Calculations on SrPt2Sb2 (P4/nmm) with PET-MAD-S 1.6 (machine-learned potential) yield an E_f of -0.84 eV/atom.